Calculated properties

Task: estimate the DFT (PBEsol) result for Bi replacing Sn in hexagonal Si2GeSn (P-6m2) (site fraction 1/8).
Answer: lattice constant a 4.067 Å, lattice constant c 13.45 Å, mean distance from the doped site to its 4 nearest neighbours 2.691 Å and change in volume per atom 0.827 %